DFT results

Ra2IrNiO6 (space group Fm-3m), Au substituting for Ni, 1 in 4 / r²SCAN (remark: doubtful: the moment doesn't fit the electron count, so bands are partly filled on this k-mesh) / total spin magnetic moment of the cell 18.37 μ_B / largest local magnetic moment (spin contribution) 1.747 μ_B
trigonal HfPt$_{4}$Se$_{10}$ (space group P$\bar{3}$m1, no. 164), neutral vacancy on the selenium sublattice ($\mathrm{V_{Se}}$) (site 1 of 5), 45-atom cell / HSE06+D3(BJ) / mean density of states in a window of roughly ±0.4 eV centred on E$_{F}$ 0.130 states/eV per atom
tetragonal ScRuPtSn (space group I$\bar{4}$m2, no. 119), neutral scandium on the tin site ($\mathrm{Sc_{Sn}}$), 32-atom cell, from the pure elements / SevenNet-0 (machine-learned potential) / energy of formation -0.91 eV
Ti3RhZn2 (space group P4mm) / GGA-PBEsol / mean density of states in a window of roughly ±0.4 eV centred on E$_{F}$ 0.769 states/eV per atom